At the r²SCAN, with independent particles level, BaNbO6PbTi (F-43m, cubic) (gap: HSE06, wavelength: 236, period: 94, width: 28, height: 143) shows an index of refraction of the film at 236 nm of 2.82 and an imaginary refractive index k of the film at 236 nm of 1.80.